Simulation summary

| Crystal | Symmetry | Case | Method | Remark | Surface energy σ [J/m2] |
|---|---|---|---|---|---|
| UAsS | P4/nmm, no. 129 | (100) slab, slab thickness = 3.8 Å | r2SCAN | doubtful: it includes the strain energy of another functional's geometry | 0.86 |
| CaP4 | P21/c, no. 14 | (010) slab, slab thickness = 12.9 Å | PET-OMAD-S+D3(BJ) (machine-learned potential) | - | 1.12 |
| YAsSe | Pnma | (010) surface, 5.8 Å film | vdW-DF | doubtful: it includes the strain energy of another functional's geometry | 1.15 |
| Ba3Sr | C2/m, no. 12 | (100) slab, slab thickness = 12.2 Å | r2SCAN+D3(BJ)+SOC | doubtful: it includes the strain energy of another functional's geometry | 0.36 |
| ScPd2Pb | Fm-3m | (110) surface, 9.3 Å film | r2SCAN+rVV10 | doubtful: it includes the strain energy of another functional's geometry | 1.24 |
| CuCo2As2O8 | P-1, no. 2 | (001) slab, slab thickness = 6.2 Å | PBEsol | - | 0.26 |
| SrCaSi | F-43m, no. 216 | (110) slab, slab thickness = 7.8 Å | r2SCAN | - | 0.71 |
| L21 VNi2Al | - | (110) slab, slab thickness = 6.1 Å | PBEsol | - | 2.20 |
| Ag3Cu | R-3m, no. 166 | (11-20) slab, slab thickness = 7.0 Å | r2SCAN+D3(BJ)-ATM | - | 1.30 |
| B4PAs2Sb | R3m, no. 160 | (11-20) slab, slab thickness = 5.1 Å | LDA | doubtful: it includes the strain energy of another functional's geometry | 1.66 |
| TaCu2Al | P4/mmm, no. 123 | (110) slab, slab thickness = 10.1 Å | TM | doubtful: it includes the strain energy of another functional's geometry | 2.27 |
| RuAgO4 | P-1, no. 2 | (010) slab, slab thickness = 9.6 Å | HSE12s | doubtful: it includes the strain energy of another functional's geometry | 0.18 |
| CsRbBr2F2 | I4mm | (100) surface, 6.2 Å film | r2SCAN+D3(BJ) | - | 0.38 |
| V3Mo3Si2 | R32, no. 155 | (10-10) slab, slab thickness = 5.8 Å | r2SCAN+D3(BJ) | - | 3.46 |
| BeZnS2 | Cm | (010) surface, 5.4 Å film | r2SCAN+D4 | - | 0.74 |
| LaRu2GeSi | I4mm, no. 107 | (100) slab, slab thickness = 6.3 Å | HSE06 | doubtful: it includes the strain energy of another functional's geometry | 2.12 |
| TaIrSi | Pnma, no. 62 | (001) slab, slab thickness = 3.6 Å | PET-MAD-S 1.6 (machine-learned potential) | - | 2.80 |
| HfZr2TiN4 | P4mm, no. 99 | (110) slab, slab thickness = 4.5 Å | PET-OMat-S (machine-learned potential) | - | 1.18 |
| CdSnGe2O6 | C2/c | (010) surface, 10.0 Å film | HSE06 | doubtful: it includes the strain energy of another functional's geometry | 0.37 |
| Ba2MoO4 | I4/mmm, no. 139 | (001) slab, slab thickness = 6.7 Å | CHGNet 0.3.0 (machine-learned potential) | - | 0.26 |
| LuPb2 | I4/mmm, no. 139 | (110) slab, slab thickness = 10.9 Å | SevenNet-0 (machine-learned potential) | - | 0.33 |
| MgGa2 | I4/mmm, no. 139 | (110) slab, slab thickness = 10.7 Å | PBEsol+D3(BJ) | doubtful: it includes the strain energy of another functional's geometry | 1.01 |
| NbGaF6 | Fm-3m, no. 225 | (001) slab, slab thickness = 13.4 Å | PBEsol | - | 0.04 |
| Cd2Hg3S3Se2 | Imm2 | (010) surface, 8.5 Å film | PET-MAD-S 1.6 (machine-learned potential) | - | 0.28 |